KSb(CO3)2 [C2/c]
functional: r²SCAN
band gap E_g neglecting spin-orbit coupling (r2SCAN): 4.89 eV

Sr6P3N [R-3]
functional: r²SCAN+rVV10
modulus of rigidity (G): 13.3 GPa
Young modulus: 35.4 GPa
Poisson ratio (ν): 0.33
D_calc: 3.37 g/cm³
modulus of hydrostatic compression: 31.5 GPa
A_U: 2.3

Ag3Sn5P6 [I-43m]
functional: r²SCAN
E_f: -0.04 eV atom⁻¹

InGa4 [Fmmm]
functional: r²SCAN
first-neighbor distance r(Ga–Ga): 2.73 Å
shortest In–Ga distance: 3.03 Å

Rb4PaNp3Te8 [R-3m]
functional: r²SCAN+rVV10
Pa 6d projected DOS at the Fermi level (states/eV per Pa atom): 0.39
Pa 5f projected DOS at the Fermi level (states/eV per Pa atom): 1.68
Np 6d projected DOS at the Fermi level (states/eV per Np atom): 0.33
Np 5f projected DOS at the Fermi level (states/eV per Np atom): 0.079
Te 5s projected DOS at the Fermi level (states/eV per Te atom): 0.002
Te 5p projected DOS at the Fermi level (states/eV per Te atom): 0.030

C14H10O2N4 [P-1]
functional: r²SCAN+rVV10 shifted to the HSE06 gap
refractive index in the long-wavelength limit: 1.81
electronic dielectric constant: 3.29
refractive index at 589 nm: 1.87
static electronic birefringence: 0.316
Δn at 589 nm: 0.347
Abbe number: 22

Cs2Pb2SeS2 [C2/m]
functional: r²SCAN+rVV10
shortest Pb–S distance: 2.70 Å
shortest Pb–Se distance: 2.75 Å
shortest Cs–S distance: 3.50 Å

LaV(PO4)2 [C2/m]
functional: r²SCAN+U
avg. spin mag. moment per V (own + induced): 2 Bohr magnetons

C12H16ClN5O2S [P-1]
functional: r²SCAN+rVV10
occupation n_2p per N atom: 3.3
DOS-weighted average of E − E_VBM over occupied N 2p states: -5.65 eV
occupation n_3p per S atom: 2.7
DOS-weighted average of E − E_VBM over occupied S 3p states: -4.54 eV
occupation n_3p per Cl atom: 5.7
DOS-weighted average of E − E_VBM over occupied Cl 3p states: -1.33 eV

cesium tetrachloroferrate(III) (CsFeCl4) [Pnma]
functional: r²SCAN+U+rVV10
avg. spin mag. moment per Fe (own + induced): 5 Bohr magnetons

CuAuZn2 [P4/mmm]
functional: r²SCAN
stiffness matrix element C11: 168 GPa
stiffness matrix element C12: 102 GPa
stiffness matrix element C13: 128 GPa
stiffness matrix element C33: 155 GPa
stiffness matrix element C44: 66.4 GPa
stiffness matrix element C66: 44.6 GPa

Mg6PdAg2 [P-3m1]
functional: r²SCAN
stiffness matrix element C11: 115 GPa
stiffness matrix element C12: 44.2 GPa
stiffness matrix element C13: 24.6 GPa
stiffness matrix element C33: 126 GPa
stiffness matrix element C44: 23.9 GPa
stiffness matrix element C14: -16.4 GPa

LuGa2 [Imma]
functional: r²SCAN
real dielectric function ε_1(633 nm): 4.2
imaginary dielectric function ε_2(633 nm): 20

BiInSn2S5 [Cmc2_1]
functional: r²SCAN+rVV10
c-axis hole effective mass: 0.70 m₀
a-axis hole effective mass: 0.80 m₀
m*_h,b: 2.5 m₀

Fe4PtAl5 [P4/mmm]
functional: r²SCAN
shortest Fe–Al distance: 2.50 Å
shortest Pt–Al distance: 2.65 Å

SrCa6Sn3N2 [Cmmm]
functional: r²SCAN
wavelength at the reflectance minimum: 670 nm
reflectivity at the dip: 35 %